## bare, unpassivated (100) TiN, S atom (bonded to H and C, and to Ti of the surface) of intact adsorbed MeSH, adsorbed at an areal density of 0.86/nm²
PBEsol ΔSCF on r2SCAN+rVV10 geometries results
remark: its lab check passed, but had no case like this
Fermi-referenced S 2p3/2 XPS binding energy calibrated to a single measured peak: 164.32 eV

## bare Si(100), with buckled dimers (p(2×2)), S atom (in F3S; bonded to 3 F, and to Si of the surface) of reacted SF6 (split into F3S (on Si) and 3 × F (on Si)), coverage 0.85 per nm²
PBEsol ΔSCF on r2SCAN+rVV10 geometries results
remark: its lab check passed, but had no case like this; other products may be lower; less sure, as electrons probably drifted into a level that the hole pulls down
S 2p3/2 core-level binding energy (CLBE, from the surface's pre-adsorption vacuum level, aligned to one measured peak): 171.23 eV

## OH-terminated amorphous SiO2 (4.1 OH nm⁻²), S atom (in C2H5S; bonded to C, and to Si of the surface) of the adsorbed product of the step OH* + EtSH → SEt* + H2O, adsorbed at an areal density of 0.69/nm²
HSE06 ΔSCF on r2SCAN+rVV10 geometries results
remark: its lab check passed, but had no case like this; one small patch, and a learned potential made the glass; the surface is metastable, as it has a lower form; the product may have lower forms
S 2p3/2 core-level binding energy (CLBE, from the surface's pre-adsorption vacuum level, aligned to one measured peak): 168.41 eV

## OH-terminated m-HfO2(-111) (terminal OH: 2.3 nm⁻², bridging OH: 2.3 nm⁻²), S atom (bonded to H and C, and to Hf of the surface; donating an H bond to O) of intact adsorbed MeSH, adsorbed at an areal density of 0.76/nm²
PBEsol ΔSCF on r2SCAN+rVV10 geometries results
remark: its lab check passed, but had no case like this
S 2p3/2 core-level binding energy (CLBE, from the surface's pre-adsorption vacuum level, aligned to one measured peak): 168.39 eV